Relaxed structures from a DFT study of these cases:
- a Ge dangling bond (backed by two Si and one Ge) with added OH near the interface of SiO2 on relaxed Si0.5Ge0.5(001)
- a Ge dangling bond (backed by two Si and one Ge) near the interface of SiO2 on relaxed Si0.5Ge0.5(001)

They can include metastable forms and reference structures, such as a clean host or a free molecule. Learned potentials proposed many of the starting structures, and made any amorphous part.

A periodic cell (Ge47H4O73Si89), relaxed in r2SCAN:
213
Lattice="11.1006 0 0 0 11.1006 0 0.0499 0.6202 30.3851" pbc="T T T"
O 10.392 5.541 0.111
H 3.68 8.342 0.075
O 10.951 0.368 0.327
Ge 1.647 7.234 0.446
Ge 6.656 1.157 0.528
O 5.33 9.207 0.463
O 3.548 11.036 0.458
Si 4.683 4.774 0.713
Si 6.602 6.298 0.742
Si 0.952 1.483 0.809
Si 9.934 10.273 0.81
Si 9.497 4.448 0.914
Si 5.87 8.306 1.741
Si 2.708 0.349 1.835
Ge 5.633 2.927 1.922
Si 2.843 5.713 1.901
Ge 0.121 8.567 1.912
Si 8.24 0.158 2.055
Ge 10.961 3.044 2.115
Si 8.184 5.659 2.333
Ge 4.228 7.181 3.236
Ge 4.127 1.599 3.307
Si 1.445 4.373 3.333
Ge 9.737 7.184 3.35
Si 6.987 9.748 3.322
Si 1.537 9.898 3.296
Ge 9.594 1.572 3.469
Si 6.932 4.167 3.557
Ge 0.039 0.121 4.698
Si 2.783 2.99 4.73
Ge 0.026 5.721 4.73
Ge 5.503 5.672 4.747
Si 2.855 8.535 4.704
Ge 5.528 11.182 4.657
Si 8.374 8.52 4.779
Si 8.32 2.919 4.934
Ge 1.428 1.556 6.107
Ge 1.46 7.127 6.102
Ge 6.988 7.075 6.113
Si 4.158 9.877 6.127
Si 9.729 9.884 6.141
Ge 6.928 1.458 6.167
Si 4.108 4.335 6.158
Si 9.729 4.347 6.166
Ge 5.542 2.948 7.519
Ge 0.036 2.966 7.526
Si 2.76 5.695 7.527
Si 8.339 5.683 7.529
Ge 0.037 8.521 7.523
Ge 5.58 8.518 7.501
Si 2.787 11.235 7.504
Si 8.346 11.205 7.536
Ge 4.13 1.543 8.918
Ge 9.706 1.541 8.902
Si 1.423 4.329 8.921
Si 6.981 4.306 8.905
Ge 4.149 7.103 8.888
Ge 9.695 7.101 8.909
Si 1.442 9.882 8.92
Si 6.981 9.863 8.914
Si 8.353 2.95 10.286
Si 2.787 2.973 10.297
Ge 5.553 5.677 10.277
Ge 11.091 5.662 10.301
Si 2.8 8.504 10.295
Si 8.319 8.508 10.29
Ge 0.026 11.239 10.312
Ge 5.577 11.24 10.301
Ge 1.443 1.582 11.711
Ge 7.001 1.569 11.703
Si 4.144 4.328 11.679
Si 9.689 4.295 11.697
Ge 1.43 7.063 11.674
Ge 6.957 7.094 11.682
Si 4.167 9.867 11.673
Si 9.679 9.864 11.655
Si 8.305 5.657 13.043
Ge 11.064 8.468 13.003
Si 2.838 11.25 13.043
Ge 0.023 2.99 13.129
Ge 5.594 3.035 13.072
Si 2.764 5.633 13.092
Ge 5.532 8.494 13.094
Si 8.362 11.228 13.071
Si 1.383 9.871 14.282
Ge 4.248 1.568 14.438
Ge 9.7 6.988 14.423
Si 7.017 9.832 14.428
Ge 9.696 1.564 14.489
Si 6.93 4.435 14.525
Ge 4.065 7.076 14.478
Si 1.444 4.306 14.581
Si 2.615 8.507 15.739
Si 8.311 3.023 15.82
Si 8.373 8.446 15.78
Ge 0.071 11.201 15.787
Ge 5.702 11.227 15.826
Si 2.814 2.851 15.912
Ge 0.042 5.728 15.981
Ge 5.502 5.824 15.974
Ge 3.737 10.239 16.878
Si 1.998 0.83 16.991
Si 10.178 9.389 16.963
Si 0.825 7.744 17.105
Si 7.119 1.549 17.168
Ge 9.805 4.147 17.347
Si 4.207 4.249 17.262
Si 6.939 7.303 17.28
H 10.795 3.076 17.825
O 8.352 0.905 18.076
O 7.616 6.184 18.241
O 6.363 8.448 18.322
H 3.929 9.857 18.339
Si 5.481 2.621 18.428
O 3.256 5.064 18.377
O 9.773 9.814 18.509
O 1.815 0.723 18.653
O 4.311 1.544 18.848
O 1.045 7.65 18.755
Si 8.785 5.453 19.082
Si 8.892 10.98 19.204
O 0.852 5.185 19.54
Si 2.868 1.538 19.579
O 2.198 2.991 19.627
Si 2.335 4.572 19.622
O 9.815 6.605 19.604
O 6.168 3.101 19.817
Si 0.313 6.684 19.832
Si 6.53 9.081 19.807
O 7.566 10.316 19.861
O 9.835 0.646 20.294
O 5.083 9.603 20.348
O 8.093 4.774 20.391
Si 6.652 4.207 20.874
O 5.525 5.368 20.91
O 7.046 7.955 20.873
O 3.126 1.02 21.072
O 2.942 4.984 21.052
O 3.856 7.403 21.104
O 0.646 7.137 21.341
Si 4.156 5.887 21.578
Si 4.288 8.888 21.576
Si 10.381 11.372 21.78
O 2.99 9.713 22.038
O 9.888 9.852 21.996
O 0.878 11.39 22.063
O 6.788 3.47 22.292
Si 2.479 11.241 22.253
Si 6.81 7.936 22.48
O 5.389 8.689 22.773
O 9.686 1.241 22.857
Si 0.506 6.886 22.928
O 6.81 6.424 23.034
O 4.167 5.774 23.192
O 10.975 5.442 23.275
O 7.977 8.666 23.279
Si 9.511 9.091 23.36
O 10.586 7.934 23.585
O 3.028 0.619 23.696
O 1.932 7.04 23.655
Si 6.463 3.044 23.812
O 5.048 2.289 23.935
O 9.632 3.473 24.116
Si 9.166 1.955 24.203
O 7.555 1.951 24.28
Si 3.173 6.3 24.363
Si 10.031 4.963 24.497
Si 7.114 5.909 24.546
O 9.56 10.038 24.632
O 6.518 4.406 24.707
O 8.717 5.878 24.701
Si 3.976 1.401 24.756
O 2.708 5.027 25.226
O 3.909 7.369 25.316
O 9.739 1.291 25.565
O 3.038 2.439 25.556
O 6.487 6.968 25.605
O 4.694 11.525 25.847
O 10.829 4.986 25.894
Si 10.106 10.849 25.876
O 0.609 10.678 26.018
Si 3.103 3.874 26.275
Si 5.151 7.558 26.337
O 5.222 9.117 26.772
O 4.545 4.152 26.948
Si 4.471 10.519 27.117
O 9.42 10.26 27.222
O 2.876 10.309 27.256
Si 1.404 10.9 27.418
O 2.081 3.862 27.5
Si 10.55 4.981 27.476
O 1.334 1.368 27.749
O 4.941 6.664 27.669
O 9.047 5.498 27.809
O 10.753 3.484 28.097
Si 5.107 5.114 28.114
O 0.5 6.025 28.145
Si 1.139 2.853 28.312
O 6.65 4.661 28.287
Si 10.111 9.688 28.569
O 0.58 10.12 28.574
O 4.99 11.125 28.551
O 10.129 8.086 28.718
Si 7.93 5.358 28.967
Si 0.093 7.023 29.353
O 4.358 4.955 29.543
O 7.417 6.768 29.634
H 7.435 2.285 29.679
O 9.308 10.316 29.819
O 1.565 2.865 29.863
O 2.915 8.827 29.962
O 8.548 4.419 30.155
Si 5.044 11.285 30.184

A periodic cell (Ge47H4O73Si89), relaxed in r2SCAN:
213
Lattice="11.1006 0 0 0 11.1006 0 0.0499 0.6202 30.3851" pbc="T T T"
O 10.382 5.558 0.103
O 10.964 0.361 0.326
O 5.521 9.272 0.417
Ge 6.661 1.201 0.518
Ge 1.624 7.233 0.494
O 3.58 11.005 0.452
Si 4.683 4.792 0.704
Si 6.598 6.312 0.733
Si 0.969 1.476 0.8
Si 9.926 10.283 0.814
Si 9.498 4.453 0.907
Si 5.866 8.325 1.704
Si 2.728 0.334 1.818
Ge 5.629 2.949 1.918
Si 2.845 5.717 1.906
Ge 0.093 8.571 1.931
Si 8.227 0.174 2.047
Ge 10.97 3.044 2.099
Si 8.18 5.663 2.323
Ge 4.223 7.209 3.213
Ge 4.13 1.601 3.294
Si 1.444 4.375 3.326
Si 6.985 9.747 3.312
Si 1.536 9.905 3.288
Ge 9.721 7.185 3.359
Ge 9.592 1.58 3.456
Si 6.925 4.184 3.554
Ge 5.532 11.187 4.647
Ge 0.038 0.133 4.688
Si 2.785 2.992 4.718
Ge 0.025 5.724 4.724
Ge 5.497 5.697 4.731
Si 2.852 8.543 4.695
Si 8.368 8.533 4.78
Si 8.319 2.929 4.923
Ge 1.428 1.565 6.098
Si 4.109 4.347 6.142
Ge 1.458 7.135 6.093
Ge 6.983 7.086 6.109
Si 4.156 9.888 6.117
Si 9.731 9.894 6.134
Ge 6.929 1.466 6.156
Si 9.727 4.354 6.159
Ge 0.035 2.974 7.517
Ge 5.542 2.96 7.505
Si 2.76 5.703 7.516
Si 8.337 5.693 7.52
Ge 0.038 8.53 7.515
Ge 5.576 8.529 7.494
Si 2.786 11.244 7.495
Si 8.346 11.215 7.526
Ge 9.706 1.549 8.893
Ge 4.13 1.554 8.906
Si 1.422 4.338 8.911
Si 6.98 4.315 8.895
Ge 4.147 7.112 8.878
Ge 9.695 7.111 8.899
Si 1.442 9.89 8.911
Si 6.98 9.874 8.905
Si 2.787 2.983 10.286
Si 8.353 2.959 10.276
Ge 5.553 5.687 10.266
Ge 11.091 5.672 10.29
Si 2.799 8.513 10.287
Si 8.319 8.518 10.28
Ge 0.026 11.248 10.303
Ge 5.576 11.251 10.29
Si 9.679 9.873 11.644
Ge 1.444 1.592 11.699
Ge 7 1.579 11.693
Si 4.144 4.338 11.668
Si 9.69 4.304 11.687
Ge 1.43 7.072 11.664
Ge 6.956 7.104 11.671
Si 4.168 9.877 11.662
Si 8.306 5.667 13.031
Ge 11.064 8.477 12.993
Si 2.839 11.26 13.032
Ge 0.024 3 13.117
Ge 5.594 3.045 13.061
Si 2.765 5.643 13.082
Ge 5.533 8.505 13.083
Si 8.362 11.238 13.061
Si 1.384 9.881 14.271
Ge 4.249 1.579 14.427
Ge 9.7 6.998 14.412
Si 7.018 9.842 14.418
Ge 9.696 1.573 14.477
Si 6.931 4.446 14.514
Ge 4.067 7.086 14.467
Si 1.446 4.316 14.57
Si 2.616 8.517 15.727
Si 8.312 3.033 15.807
Si 8.374 8.455 15.77
Ge 0.071 11.211 15.775
Ge 5.701 11.238 15.815
Si 2.816 2.862 15.901
Ge 0.043 5.738 15.968
Ge 5.504 5.835 15.964
Ge 3.737 10.249 16.868
Si 1.997 0.842 16.977
Si 10.18 9.399 16.951
Si 0.826 7.753 17.091
Si 7.121 1.559 17.154
Ge 9.807 4.157 17.333
Si 4.21 4.26 17.252
Si 6.942 7.312 17.271
H 10.798 3.087 17.813
O 8.354 0.912 18.061
O 7.618 6.193 18.235
O 6.366 8.456 18.316
H 3.926 9.867 18.329
Si 5.485 2.631 18.417
O 3.262 5.073 18.371
O 9.776 9.822 18.498
O 1.813 0.737 18.64
O 1.046 7.659 18.742
O 4.313 1.553 18.831
Si 8.788 5.46 19.07
Si 8.895 10.989 19.189
O 0.858 5.194 19.533
Si 2.872 1.548 19.563
O 2.204 3.001 19.624
Si 2.341 4.582 19.615
O 9.818 6.611 19.598
O 6.167 3.103 19.813
Si 0.317 6.694 19.819
Si 6.535 9.091 19.798
O 7.57 10.326 19.85
O 9.838 0.658 20.278
O 5.088 9.614 20.341
O 8.097 4.776 20.378
Si 6.659 4.209 20.867
O 5.533 5.37 20.911
O 7.052 7.967 20.867
O 2.948 4.997 21.046
O 3.134 1.024 21.054
O 3.868 7.412 21.099
O 0.653 7.152 21.327
Si 4.163 5.895 21.573
Si 4.295 8.898 21.57
Si 10.384 11.385 21.762
O 2.997 9.723 22.035
O 9.885 9.867 21.985
O 0.882 11.396 22.042
Si 2.482 11.251 22.234
O 6.805 3.471 22.286
Si 6.816 7.949 22.474
O 9.697 1.259 22.84
O 5.397 8.704 22.768
Si 0.517 6.904 22.914
O 6.814 6.437 23.028
O 4.171 5.783 23.187
O 10.992 5.46 23.268
O 7.983 8.677 23.275
Si 9.517 9.104 23.349
O 1.943 7.067 23.64
O 10.594 7.95 23.571
O 3.022 0.643 23.677
Si 6.483 3.05 23.807
O 5.072 2.284 23.93
O 9.659 3.488 24.108
Si 9.192 1.97 24.192
O 7.582 1.966 24.286
Si 3.181 6.326 24.352
Si 10.047 4.981 24.49
Si 7.124 5.919 24.537
O 9.573 10.046 24.625
Si 3.971 1.422 24.736
O 6.528 4.415 24.698
O 8.727 5.889 24.689
O 2.708 5.066 25.23
O 3.922 7.399 25.298
O 9.787 1.302 25.544
O 3.041 2.477 25.523
O 6.498 6.978 25.599
O 4.65 11.533 25.839
O 10.84 5.011 25.889
Si 10.14 10.859 25.857
O 0.646 10.664 25.997
Si 3.109 3.901 26.263
Si 5.162 7.574 26.324
O 5.232 9.135 26.762
O 4.552 4.171 26.935
Si 4.489 10.536 27.119
O 9.465 10.288 27.215
O 2.893 10.295 27.34
Si 1.417 10.918 27.4
O 2.09 3.875 27.491
Si 10.558 4.998 27.47
O 1.337 1.386 27.704
O 4.935 6.682 27.654
O 9.056 5.519 27.801
O 10.759 3.496 28.083
Si 5.112 5.133 28.104
O 0.513 6.031 28.148
Si 1.144 2.865 28.295
O 6.657 4.686 28.267
O 5.017 11.157 28.534
Si 10.135 9.703 28.567
O 0.615 10.134 28.574
O 10.157 8.102 28.697
Si 7.935 5.378 28.958
Si 0.102 7.031 29.354
O 4.363 4.971 29.531
H 2.676 9.35 29.455
O 7.418 6.785 29.625
H 7.464 2.331 29.686
O 1.574 2.848 29.843
O 9.325 10.326 29.809
O 8.552 4.434 30.14
O 3.006 8.849 30.21
Si 5.088 11.301 30.175

A periodic cell (Ge47H4O73Si89, charge -1, net moment 1 μB), relaxed in r2SCAN:
213
Lattice="11.1006 0 0 0 11.1006 0 0.0499 0.6202 30.3851" pbc="T T T"
O 10.39 5.544 0.107
H 3.68 8.355 0.071
O 10.953 0.373 0.323
Ge 6.657 1.164 0.539
Ge 1.655 7.244 0.462
O 5.33 9.208 0.461
O 3.547 11.04 0.451
Si 4.69 4.782 0.721
Si 6.606 6.307 0.749
Si 0.954 1.487 0.813
Si 9.936 10.28 0.82
Si 9.499 4.452 0.922
Si 5.87 8.312 1.748
Si 2.713 0.353 1.838
Ge 5.633 2.935 1.933
Si 2.85 5.716 1.909
Ge 0.124 8.576 1.923
Si 8.242 0.164 2.062
Ge 10.966 3.049 2.121
Si 8.187 5.666 2.339
Ge 4.235 7.185 3.244
Ge 4.127 1.603 3.314
Si 1.451 4.378 3.34
Si 6.992 9.75 3.327
Si 1.55 9.904 3.301
Ge 9.74 7.189 3.361
Ge 9.599 1.575 3.478
Si 6.94 4.171 3.565
Ge 0.045 0.121 4.702
Si 2.784 2.997 4.731
Ge 0.032 5.725 4.737
Si 2.862 8.541 4.704
Ge 5.532 11.183 4.659
Ge 5.507 5.67 4.751
Si 8.377 8.524 4.783
Si 8.325 2.922 4.937
Ge 1.434 1.562 6.112
Ge 1.469 7.136 6.107
Ge 6.993 7.078 6.119
Si 4.157 9.883 6.13
Si 9.728 9.888 6.146
Ge 6.935 1.461 6.171
Si 4.104 4.338 6.163
Si 9.728 4.352 6.171
Ge 0.036 2.975 7.522
Ge 5.543 2.956 7.514
Si 2.762 5.696 7.521
Si 8.342 5.683 7.526
Ge 0.038 8.528 7.521
Ge 5.58 8.528 7.497
Si 2.789 11.235 7.498
Si 8.35 11.207 7.532
Ge 4.129 1.547 8.912
Ge 9.704 1.547 8.898
Si 1.432 4.331 8.916
Si 6.99 4.308 8.9
Ge 4.146 7.109 8.883
Ge 9.694 7.104 8.906
Si 1.45 9.884 8.915
Si 6.988 9.868 8.909
Si 2.79 2.983 10.282
Si 8.355 2.958 10.274
Ge 5.555 5.676 10.26
Ge 11.095 5.66 10.287
Si 2.802 8.512 10.283
Si 8.323 8.514 10.276
Ge 0.031 11.239 10.297
Ge 5.581 11.238 10.285
Si 9.681 9.869 11.64
Ge 1.452 1.584 11.694
Ge 7.006 1.57 11.69
Si 4.142 4.334 11.666
Si 9.688 4.299 11.686
Ge 1.435 7.065 11.661
Ge 6.963 7.095 11.665
Si 4.169 9.872 11.66
Si 8.307 5.658 13.024
Ge 11.066 8.474 12.982
Si 2.841 11.25 13.023
Ge 0.029 2.996 13.107
Ge 5.599 3.045 13.051
Si 2.767 5.631 13.075
Ge 5.538 8.5 13.074
Si 8.365 11.228 13.051
Si 1.386 9.873 14.263
Ge 4.251 1.576 14.417
Ge 9.701 6.995 14.405
Si 7.021 9.835 14.411
Ge 9.7 1.567 14.467
Si 6.934 4.441 14.51
Ge 4.067 7.081 14.458
Si 1.45 4.308 14.564
Si 2.617 8.512 15.72
Si 8.314 3.025 15.798
Si 8.378 8.452 15.765
Ge 0.077 11.206 15.767
Ge 5.707 11.233 15.806
Si 2.818 2.857 15.896
Ge 0.047 5.733 15.958
Ge 5.505 5.83 15.956
Si 10.186 9.395 16.946
Ge 3.741 10.245 16.86
Si 2.002 0.835 16.974
Si 7.124 1.552 17.149
Si 0.829 7.746 17.088
Si 4.212 4.253 17.242
Ge 9.808 4.152 17.32
Si 6.944 7.307 17.262
H 10.797 3.086 17.816
O 8.352 0.916 18.077
O 7.619 6.195 18.237
O 6.368 8.451 18.314
H 3.928 9.861 18.322
Si 5.487 2.626 18.405
O 3.267 5.059 18.375
O 9.785 9.824 18.497
O 1.819 0.729 18.642
O 1.049 7.647 18.744
O 4.319 1.548 18.835
Si 8.79 5.451 19.059
Si 8.9 10.985 19.191
O 0.861 5.181 19.539
Si 2.878 1.538 19.564
O 2.207 2.99 19.64
Si 2.344 4.57 19.616
O 9.82 6.599 19.6
O 6.164 3.101 19.806
Si 0.318 6.682 19.817
Si 6.54 9.082 19.794
O 7.581 10.312 19.858
O 9.841 0.649 20.29
O 5.096 9.607 20.345
O 8.098 4.77 20.373
Si 6.659 4.206 20.856
O 5.534 5.369 20.906
O 7.052 7.954 20.864
O 2.949 4.991 21.048
O 3.142 1.012 21.057
O 3.868 7.407 21.102
O 0.649 7.137 21.331
Si 4.165 5.889 21.571
Si 4.302 8.892 21.57
Si 10.393 11.378 21.773
O 3.003 9.714 22.04
O 9.9 9.86 21.999
O 0.892 11.393 22.053
Si 2.493 11.244 22.242
O 6.798 3.472 22.279
Si 6.82 7.936 22.47
O 5.403 8.693 22.769
O 9.709 1.251 22.855
Si 0.513 6.886 22.916
O 6.818 6.426 23.027
O 4.177 5.774 23.186
O 10.978 5.445 23.271
O 7.991 8.661 23.268
Si 9.522 9.093 23.358
O 1.94 7.035 23.644
O 10.601 7.939 23.58
O 3.038 0.626 23.687
Si 6.475 3.046 23.798
O 5.064 2.285 23.926
O 9.651 3.476 24.133
Si 9.182 1.957 24.202
O 7.571 1.955 24.267
Si 3.183 6.301 24.356
Si 10.041 4.971 24.501
Si 7.119 5.911 24.539
O 9.559 10.032 24.636
Si 3.988 1.404 24.75
O 6.526 4.406 24.696
O 8.722 5.881 24.697
O 2.72 5.031 25.225
O 3.915 7.375 25.306
O 3.053 2.447 25.547
O 9.743 1.285 25.564
O 6.49 6.97 25.596
O 4.702 11.528 25.843
O 10.84 5.013 25.896
Si 10.111 10.844 25.878
O 0.614 10.672 26.013
Si 3.115 3.878 26.276
Si 5.154 7.561 26.332
O 5.226 9.121 26.765
O 4.556 4.156 26.949
Si 4.478 10.524 27.119
O 2.882 10.316 27.246
O 9.427 10.259 27.226
Si 1.409 10.905 27.414
O 2.09 3.863 27.496
Si 10.559 4.995 27.48
O 1.337 1.376 27.728
O 4.943 6.667 27.661
O 9.056 5.508 27.81
O 10.76 3.49 28.083
Si 5.118 5.12 28.118
O 0.513 6.029 28.153
Si 1.144 2.856 28.308
O 6.663 4.673 28.276
O 4.995 11.127 28.55
Si 10.121 9.691 28.577
O 0.588 10.132 28.573
O 10.147 8.09 28.715
Si 7.938 5.367 28.972
Si 0.108 7.028 29.366
O 4.371 4.96 29.544
O 7.42 6.775 29.634
H 7.431 2.284 29.682
O 9.316 10.319 29.822
O 1.566 2.86 29.857
O 2.925 8.813 29.949
O 8.554 4.423 30.154
Si 5.048 11.29 30.191

A periodic cell (Ge47H4O73Si89), relaxed in HSE06:
213
Lattice="11.1006 0 0 0 11.1006 0 0.0499 0.6202 30.3851" pbc="T T T"
O 10.375 5.567 0.136
O 10.969 0.348 0.354
O 5.526 9.262 0.437
Ge 6.674 1.187 0.525
Ge 1.634 7.222 0.515
O 3.599 10.997 0.473
Si 4.698 4.793 0.732
Si 0.975 1.467 0.799
Si 6.611 6.305 0.766
Si 9.938 10.268 0.832
Si 9.502 4.451 0.931
Si 5.876 8.32 1.723
Si 2.738 0.334 1.825
Ge 5.644 2.938 1.927
Si 2.858 5.713 1.929
Ge 0.109 8.562 1.951
Si 8.237 0.162 2.058
Ge 10.987 3.04 2.108
Si 8.19 5.656 2.351
Ge 4.234 7.208 3.229
Ge 4.139 1.6 3.305
Si 1.458 4.369 3.342
Si 6.997 9.74 3.325
Si 1.55 9.907 3.299
Ge 9.733 7.182 3.377
Ge 9.603 1.575 3.462
Si 6.934 4.171 3.569
Ge 0.048 0.129 4.695
Si 2.797 2.99 4.731
Ge 0.036 5.718 4.736
Ge 5.508 5.692 4.739
Si 2.864 8.545 4.706
Ge 5.542 11.182 4.652
Si 8.379 8.53 4.793
Si 8.332 2.922 4.933
Ge 1.44 1.56 6.106
Ge 1.471 7.132 6.101
Ge 6.995 7.079 6.118
Si 4.168 9.887 6.127
Si 9.742 9.893 6.142
Ge 6.939 1.459 6.163
Si 4.119 4.345 6.151
Si 9.737 4.349 6.168
Ge 0.047 2.971 7.523
Ge 5.554 2.958 7.509
Si 2.772 5.7 7.523
Si 8.349 5.687 7.527
Ge 0.049 8.528 7.52
Ge 5.588 8.526 7.499
Si 2.798 11.241 7.502
Si 8.358 11.211 7.533
Ge 9.717 1.547 8.898
Ge 4.141 1.553 8.911
Si 1.435 4.335 8.915
Si 6.993 4.312 8.899
Ge 4.158 7.111 8.883
Ge 9.706 7.108 8.904
Si 1.455 9.888 8.915
Si 6.993 9.87 8.908
Si 2.798 2.982 10.289
Si 8.365 2.958 10.278
Ge 5.565 5.685 10.268
Ge 11.104 5.67 10.292
Si 2.811 8.512 10.29
Si 8.329 8.515 10.283
Ge 0.039 11.246 10.305
Ge 5.589 11.248 10.291
Si 9.69 9.872 11.643
Ge 1.456 1.59 11.703
Ge 7.013 1.576 11.693
Si 4.154 4.337 11.668
Si 9.7 4.304 11.686
Ge 1.442 7.071 11.666
Ge 6.967 7.102 11.675
Si 4.178 9.876 11.662
Si 8.319 5.664 13.03
Ge 11.075 8.477 12.991
Si 2.853 11.257 13.032
Ge 0.034 3.002 13.115
Ge 5.606 3.044 13.057
Si 2.778 5.641 13.081
Ge 5.542 8.504 13.085
Si 8.375 11.235 13.056
Si 1.398 9.878 14.268
Ge 4.261 1.577 14.423
Ge 9.71 6.999 14.41
Si 7.032 9.842 14.412
Ge 9.706 1.572 14.472
Si 6.945 4.442 14.509
Ge 4.074 7.086 14.47
Si 1.457 4.319 14.565
Si 2.62 8.517 15.728
Si 8.324 3.03 15.803
Si 8.385 8.459 15.764
Ge 0.087 11.213 15.762
Ge 5.717 11.239 15.808
Si 2.827 2.863 15.888
Ge 0.052 5.739 15.961
Ge 5.52 5.831 15.957
Si 10.191 9.407 16.941
Ge 3.748 10.254 16.858
Si 2.013 0.848 16.964
Si 0.826 7.754 17.091
Si 7.131 1.562 17.154
Si 4.22 4.254 17.237
Ge 9.827 4.148 17.323
Si 6.96 7.307 17.263
H 10.817 3.075 17.8
O 8.351 0.925 18.079
O 7.654 6.191 18.21
O 6.379 8.441 18.312
H 3.938 9.871 18.32
Si 5.485 2.628 18.405
O 3.277 5.067 18.354
O 9.788 9.844 18.481
O 1.822 0.751 18.623
O 1.035 7.652 18.741
O 4.317 1.546 18.805
Si 8.801 5.444 19.06
Si 8.902 10.992 19.19
Si 2.884 1.549 19.549
O 0.877 5.187 19.515
O 2.23 3.005 19.621
Si 2.361 4.583 19.601
O 9.828 6.581 19.612
O 6.143 3.104 19.806
Si 0.325 6.677 19.819
Si 6.545 9.081 19.79
O 7.585 10.309 19.84
O 9.838 0.651 20.291
O 5.099 9.609 20.322
O 8.091 4.752 20.35
Si 6.658 4.196 20.858
O 5.544 5.364 20.929
O 7.053 7.965 20.864
O 3.149 1.026 21.038
O 2.964 5.01 21.026
O 3.892 7.418 21.108
O 0.664 7.121 21.329
Si 4.174 5.899 21.574
Si 4.313 8.909 21.561
Si 10.405 11.39 21.77
O 3.016 9.735 22.023
O 9.926 9.873 22.006
O 0.904 11.413 22.031
Si 2.501 11.261 22.224
O 6.82 3.454 22.27
Si 6.822 7.963 22.469
O 5.413 8.733 22.758
O 9.725 1.258 22.855
Si 0.518 6.883 22.916
O 6.81 6.459 23.035
O 4.158 5.782 23.185
O 10.993 5.442 23.276
O 7.994 8.692 23.253
Si 9.53 9.096 23.35
O 10.586 7.925 23.558
O 3.038 0.65 23.668
O 1.933 7.053 23.657
Si 6.498 3.04 23.792
O 5.106 2.249 23.919
Si 9.219 1.959 24.21
O 9.723 3.463 24.165
O 7.611 1.982 24.284
Si 3.181 6.321 24.359
Si 10.057 4.975 24.506
Si 7.117 5.913 24.53
O 9.578 10.004 24.647
Si 3.994 1.412 24.732
O 6.512 4.412 24.67
O 8.717 5.853 24.675
O 2.731 5.061 25.244
O 3.929 7.393 25.298
O 3.086 2.481 25.517
O 9.779 1.262 25.558
O 6.5 6.964 25.601
O 4.654 11.519 25.842
O 10.836 5.065 25.907
Si 10.138 10.825 25.873
O 0.643 10.635 26.005
Si 3.129 3.895 26.273
Si 5.167 7.566 26.325
O 5.235 9.126 26.761
O 4.556 4.169 26.971
Si 4.493 10.526 27.123
O 9.468 10.263 27.234
O 2.897 10.289 27.341
Si 1.42 10.903 27.4
O 2.092 3.853 27.482
Si 10.559 4.999 27.486
O 1.334 1.372 27.686
O 4.945 6.68 27.656
O 9.062 5.514 27.833
O 10.759 3.482 28.056
Si 5.121 5.14 28.128
O 0.518 6.005 28.191
Si 1.139 2.848 28.279
O 6.662 4.689 28.295
O 5.02 11.137 28.543
Si 10.149 9.688 28.582
O 0.624 10.129 28.58
O 10.181 8.091 28.71
Si 7.941 5.375 28.988
Si 0.108 7.017 29.383
H 2.672 9.308 29.439
O 4.377 4.996 29.556
H 7.479 2.323 29.693
O 7.424 6.776 29.659
O 1.556 2.825 29.828
O 9.345 10.308 29.827
O 8.559 4.43 30.166
O 2.998 8.83 30.205
Si 5.096 11.284 30.184
